compound	space group	method	remark	result
K4 O5 U1	P-1	r2SCAN	-	O 2p orbital occupancy per atom 4.8; DOS-weighted average of E − E_VBM over occupied O 2p states -1.45 eV
Na2Mg(SeO4)2·2H2O	P-1	r2SCAN	-	band gap pressure coefficient 48.4 meV/GPa; calculated ∂Eg/∂(ln V) -2.15 eV; calculated volume deformation potential of the minimum direct band gap -2.21 eV; bulk modulus (K) 44.5 GPa
F6 Hf1 Mn1	Fm-3m	r2SCAN+U	-	volume per atom 17.4 Å³/atom
Ge2 Mn2 Pr1	I4/mmm	r2SCAN	-	Bader volume averaged over Pr sites 21.1 Å^3; Bader volume averaged over Mn sites 14.5 Å^3; Bader volume averaged over Ge sites 23.1 Å^3
Br12 Ca1 Mn5	C2/m	r2SCAN+U+rVV10	-	E_form -1.43 eV per atom
O1 Si1 Y1	R-3m	r2SCAN	-	Bader volume averaged over Y sites 13.6 Å^3; Bader volume averaged over Si sites 23.1 Å^3; Bader volume averaged over O sites 14.9 Å^3
Ba1 Pd1 Pt1	Imma	r2SCAN	-	real relative permittivity (n² − k²) at 633 nm 5.6; absorptive part ε2 of the complex permittivity for 633 nm light 24
Ag1 Ga2 In1 Sc4	R-3m	r2SCAN	-	B0 82 GPa
Au2 Sb1 Zn1	R-3m	r2SCAN	-	reflectance at 450 nm 78 %; reflectance at 550 nm 79 %; reflectance at 633 nm 78 %; reflectance at 650 nm 78 %
Au1 Ba6 P1	P-31c	r2SCAN	-	volume per atom 53.3 Å³/atom
Ho1 O2 Se1 Sm1	P21/m	HSE06	4f levels left out	calculated direct band gap 3.78 eV
Cr1 Ga1 Mn2	P4/mmm	r2SCAN	-	lightness (L*) 74; CIELAB a* 4; b* value 4; CIELAB chroma 6
Ag2 Ba8 P1	C2/m	r2SCAN	-	N(EF) 0.70 per eV per atom
Li4Zn(PO4)2	P21/c	r2SCAN	-	B/G ratio 1.76; compressional wave velocity 6.28 km/s; transverse speed of sound 3.57 km/s; average acoustic velocity 3.97 km/s; Debye temperature TD 535 K; κ_min 1.5 W/m-K
Mg2TaMoO6	P21/m	HSE06	-	size of the largest magnetic moment inside any molybdenum atomic sphere 1.67 μB
As2 Si1 Sr1	C2/c	r2SCAN+rVV10	-	E_form -0.77 eV per atom